GeSi2N4 (space group P21/m), +0.8% biaxial strain in the (001) plane
functional: PBE+D3
directional harmonic mean hole mass ⟨1/m_h*⟩⁻¹: 1.093 m_e

10H-ZnS, -3% strain along the [1-100] axis, no transverse cell relaxation
functional: PBEsol
directional harmonic mean hole mass ⟨1/m_h*⟩⁻¹: 0.403 m_e
E_strain: 7.929 meV atom⁻¹
σ_uniaxial (tensile > 0): -4.036 GPa
measured: unstrained ZnS (phase not stated): hole mass 0.59 m_e

VGaRb4F12 (space group P-3m1)
functional: PBE
remark: doubtful
directional harmonic mean hole mass ⟨1/m_h*⟩⁻¹: 6.763 m_e

Se5S (space group P1), ε_[001] = -1%, uniaxial
functional: LDA
directional harmonic mean hole mass ⟨1/m_h*⟩⁻¹: 0.183 m_e
E_strain: 0.523 meV atom⁻¹
σ_uniaxial (tensile > 0): -0.729 GPa

Hf2BiKO6 (space group Amm2), +1.5% biaxial strain in (100), no Poisson relaxation
functional: PBEsol
directional harmonic mean hole mass ⟨1/m_h*⟩⁻¹: 1.786 m_e
average in-plane stress (σ_xx + σ_yy)/2 (tensile > 0): 4.644 GPa

Mn3SSe2 (space group C2/m)
functional: LAK
directional harmonic mean hole mass ⟨1/m_h*⟩⁻¹: 0.346 m_e
largest local magnetic moment (spin contribution): 4.305 μ_B

ZnMgSSe (space group P3m1), pressure: 6 GPa
functional: PBEsol+U
directional harmonic mean hole mass ⟨1/m_h*⟩⁻¹: 0.471 m_e

ZnCu2SiTe4 (space group I-42m), pressure: 4 GPa
functional: PBEsol
directional harmonic mean hole mass ⟨1/m_h*⟩⁻¹: 0.152 m_e

antifluorite Na2Te
functional: MS2
directional harmonic mean hole mass ⟨1/m_h*⟩⁻¹: 0.737 m_e

In5P4As (space group R3m), [0001], [1-100] shear strain component = +2.25%
functional: LAK
directional harmonic mean hole mass ⟨1/m_h*⟩⁻¹: 0.198 m_e
E_strain: 1.227 meV atom⁻¹
shearing stress: 0.642 GPa

ZnPbSSe (space group P3m1), pressure: 6 GPa
functional: GLLB-SC
directional harmonic mean hole mass ⟨1/m_h*⟩⁻¹: 0.648 m_e

TiWO5 (space group I4mm)
functional: LDA+U
remark: doubtful
directional harmonic mean hole mass ⟨1/m_h*⟩⁻¹: 1.459 m_e